Simulation summary

formula & space group & case & functional & result \\
\hline
manganese vanadium platinum carbide (Mn4VPtC2) & Immm & - & r2SCAN & volume 10.0 Å^3/atom \\
intermetallic WIr & - & slab cut parallel to the (110) plane, about 8 Å thick ({100} on the underlying cubic axes), with Ni for the outermost Ir & HSE06 & work function Φ 4.09 eV \\
Al6As3PSb2 & P3m1 & neutral antimony monovacancy (V_Sb) (site 1 of 2), 48-atom cell & r2SCAN & largest local magnetic moment (spin contribution) 0.112 μ_B \\
sodium hexafluorobismuthate & R-3 & neutral interstitial fluorine (F_i), 32-atom cell & HSE06 & calculated largest energy gap near the Fermi level 4.114 eV; calculated occupied-unoccupied gap 4.114 eV; net magnetic moment of the simulation cell (spin only) 1 μ_B; largest local magnetic moment (spin contribution) 0.565 μ_B \\